{"formula": "gas-phase reaction Nb(CH3)3Cl2 → Nb(CH2)(CH3)Cl2 + CH4", "xc": "transition-state theory on r²SCAN-D4//PBE0-D3(BJ) with Lindemann falloff", "remark": "the same calculation in ωB97M-V missed its lab check on main-group rates", "log10 of the rate constant in s⁻¹ at 300 °C in 100 Pa of N2": 0.4}
{"formula": "penetration of atomic oxygen into the silicon-terminated (111) surface of C54-phase TiSi2", "case": "axes a < b < c, the most weakly bound atom of an adsorbed layer of 10.3 O atoms/nm² (7 per cell), with the others left on the surface, from its most stable site on the surface to that up to 2.15 Å deep", "xc": "rev-vdW-DF2 + harmonic transition-state theory", "remark": "not checked against measurements; the clean surface is partly reconstructed; metastable, as a structure with one of the layer's atoms under the surface lies lower", "decimal logarithm of the rate constant k in reciprocal seconds at 200 °C": -16.2, "decimal logarithm of the rate constant k in reciprocal seconds at 300 °C": -11.2, "decimal logarithm of the rate constant k in reciprocal seconds at 400 °C": -7.6}